Simulation summary

gaseous CoF, name: cobalt monofluoride
functional: PBE0-D3(BJ)//ωB97X-D3(BJ)
remark: not checked against measurements; a ground state's spin is unsure
vertical ionization energy: 8.70 eV
adiabatic ionization energy: 8.63 eV
vertical electron affinity: 1.44 eV
adiabatic electron affinity: 1.48 eV

gaseous Ga(CF3)3, name: tris(trifluoromethyl)gallium
functional: ωB97M-V//ωB97X-D3(BJ)
vertical ionization energy: 11.74 eV

gaseous Sb(OH)3, name: trihydroxoantimony
functional: PBE0-D3(BJ)//ωB97X-D3(BJ)
remark: not checked against measurements
vertical ionization energy: 10.28 eV
adiabatic ionization energy: 9.64 eV
adiabatic electron affinity: 0.20 eV
anion vertical detachment energy: 1.90 eV

gaseous Ti(CF3)Cl3, name: trichloro(trifluoromethyl)titanium
functional: ωB97M-V//ωB97X-D3(BJ)
remark: not checked against measurements
vertical ionization energy: 11.32 eV
adiabatic ionization energy (the cation is rearranged): 10.15 eV
vertical electron affinity: 2.68 eV
adiabatic electron affinity: 3.30 eV
anion vertical detachment energy: 3.77 eV

gaseous LuI, name: lutetium monoiodide
functional: CCSD(T)//ωB97X-D3(BJ)
remark: not checked against measurements
vertical ionization energy: 6.94 eV
adiabatic ionization energy: 7.00 eV

gaseous GeMeI3, name: triiodo(methyl)germane
functional: ωB97M-V//ωB97X-D3(BJ)
remark: not checked against measurements
vertical ionization energy: 9.41 eV
adiabatic ionization energy (the cation is rearranged): 8.97 eV
adiabatic electron affinity: 2.00 eV

gaseous RhCl2, name: rhodium dichloride
functional: CCSD(T)//ωB97X-D3(BJ)
remark: not checked against measurements
vertical ionization energy: 10.14 eV
vertical electron affinity: 3.29 eV
adiabatic electron affinity: 3.38 eV
anion vertical detachment energy: 3.54 eV

gaseous RhF2Cl, name: chlorodifluororhodium
functional: r²SCAN-D4//ωB97X-D3(BJ)
remark: not checked against measurements
vertical ionization energy: 10.50 eV
adiabatic ionization energy: 10.48 eV
vertical electron affinity: 2.86 eV